First-principles data

| Compound | Functional | Remark | Result |
|---|---|---|---|
| calcite-type MnCO3 | LAK | - | net spin moment 0.0 μB per atom |
| alpha-Ga4GeO8 | LAK | doubtful: it includes the strain energy of another functional's geometry | heat of formation -2.1 eV atom⁻¹ |